First-principles data

Compound & Space group & Case & Theory & Result \\
\hline
wurtzite AlN & P63mc & Li on Al's site next to S on N's site, charge -1, atom: Al with 3 N at 1.86 to 1.87 Å and 1 S at 2.18 Å, 2.2 Å from the defect & DFT-r2SCAN & Bader charge of Al (ground state) 2.37 e; change in the Bader charge of Al (from the perfect crystal) -0.03 e \\
Ge(110), with one H on each top Ge atom & - & etch step (*Ge)(*GeH)2GeBr + HBr(g) → (*GeH)2GeBr2 + *GeH (HBr breaking the Ge-Ge back bond), 1.36 nm² cell & r²SCAN+rVV10 & length of the new Ge-Br bond in the product 2.34 Å; length of the new Ge-H bond in the product 1.54 Å \\